- LiNbRuPb in F-43m: PBEsol+DMFT calculated band gap 0.6 eV
- Nb3Ag2 in P63/mmc, #194: HISS calculated band gap 0.0 eV